First-principles data

crystal, symmetry, functional, remark, result
monoclinic Na2Pb3S6U, C2/m, r2SCAN+rVV10, -, electron m* (∥ b) 5.0 m₀; m_e* at 3° from the (100) plane normal 15 m₀; m_e* at 3° from c 35 m₀
orthorhombic AgZn5, Amm2, r²SCAN, -, principal component of the electric field gradient at the silver site 1.68 ×10²¹ V/m²; EFG asymmetry parameter η at the Ag site 0.98
orthorhombic AlHfMn, Amm2, r²SCAN, -, modulus of the Hf atomic spin moment with SO coupling 0.32 Bohr magnetons; total spin mag. moment incl. SO coupling 1.01 μB per formula unit
tetragonal Hf4In3V, P4/mmm, r²SCAN, -, D(E_F) with spin-orbit interaction 0.77 per eV per atom
LaMgPd2Si2, P-3m1, r²SCAN, -, Mg NQCC (absolute value) 3.90 MHz; maximum magnesium nuclear quadrupole resonance (NQR) frequency 1.17 MHz; principal component of the electric field gradient at the palladium site 3.24 ×10²¹ V/m²; EFG asymmetry parameter η at the Pd site 0.00; Pd NQCC (absolute value) 51.7 MHz; maximum palladium nuclear quadrupole resonance (NQR) frequency 15.5 MHz
Ta2Ru5GaB2, P4/mbm, r²SCAN, -, free-carrier plasma energy without interband screening 3.44 eV; lowest of the three principal unscreened plasma energies 1.78 eV; first (lowest) plasmon energy 14.94 eV; solar energy absorption of an opaque layer 48 %; visible light transmittance of a 10 nm film 17 %; spectral width of the hyperbolic regime 0.07 eV
monoclinic Cu2Ga3Sr2, C2/m, r²SCAN, -, formation energy from the elements -0.33 eV per atom
monoclinic Ca2MnNb2O8, C2/c, HSE, -, magnitude of the largest Mn magnetic moment within atomic spheres 4.24 Bohr magnetons
Na2BaCeCl8, P2/m, r2SCAN+rVV10, -, CBM effective mass 17.00 m₀
RhAsP, P21/c, r²SCAN, -, ratio of bulk modulus to shear modulus 1.55; longitudinal sound velocity v_L 6.54 km s⁻¹; transverse elastic wave velocity v_t 3.85 km s⁻¹; average speed of sound 4.27 km s⁻¹; Debye characteristic temperature 501 K; minimal lattice thermal conductivity (k_min) 1.2 W/(m K)
monoclinic Br8CeKPb2, P2/m, r2SCAN+U shifted to the HSE06 gap, -, n(589 nm) at 40° from c 1.84; refractive index n at 41° from [100] (λ = 589 nm) 1.88; refractive index along the b axis at 589 nm 1.89
YSc2Ag4Si4, Immm, r²SCAN, -, Si 3p orbital occupancy per atom 3.4; Si 3p-band center vs. E_F (occupied states) -3.22 eV
tetragonal Pt7V, I4/mmm, r²SCAN, "metallic, and in good metals electrons carry most of the heat", ratio of bulk modulus to shear modulus 3.00; longitudinal sound velocity v_L 4.38 km s⁻¹; transverse elastic wave velocity v_t 2.10 km s⁻¹; average speed of sound 2.36 km s⁻¹; Debye characteristic temperature 285 K; minimal lattice thermal conductivity (k_min) 0.78 W/(m K)
monoclinic AlCa2O6Os, P2_1/c, HSE, -, calculated VBM–CBM gap 2.11 eV
Sc2TaRh9, P4/mmm, r²SCAN, -, average Bader volume of Sc 9.3 Å^3; average Bader volume of Ta 11.9 Å^3; average Bader volume of Rh 16.2 Å^3
TiNi7, P-6m2, r2SCAN + spin-orbit coupling, -, Ti orbital moment for magnetization along the c axis -0.005 Bohr magnetons; orbital moment μ_L of Ti for spins parallel to the a axis -0.006 Bohr magnetons